{"formula": "IrTeBr", "sg": "Pmmn", "xc": "r2SCAN-L", "computed bandgap energy [eV]": 0.00}
{"formula": "ordered Hg₀.₅Zn₀.₅SnSb₂", "sg": "C2", "xc": "r2SCAN", "computed bandgap energy [eV]": 0.00}
{"formula": "CdZnTe2", "sg": "P-4m2", "case": "+2% uniaxial strain along [110]", "xc": "HSEsol", "computed bandgap energy [eV]": 1.53}
{"formula": "ordered Zr₀.₇₅Ti₀.₂₅O₂", "sg": "P4̄3m", "xc": "HSE12", "computed bandgap energy [eV]": 5.74}
{"formula": "Pb₂CaNBi", "sg": "P4/mmm", "xc": "HSE06", "computed bandgap energy [eV]": 0.00}
{"formula": "CoRhV₂", "sg": "P4/mmm", "xc": "HSE06", "computed bandgap energy [eV]": 0.00}
{"formula": "KTe", "sg": "Pbam", "case": "in the RbTe lattice", "xc": "HSE06", "computed bandgap energy [eV]": 1.47}
{"formula": "ordered Mg₀.₅Cd₀.₅S₀.₅Te₀.₅", "sg": "Amm2", "xc": "WC", "computed bandgap energy [eV]": 0.00}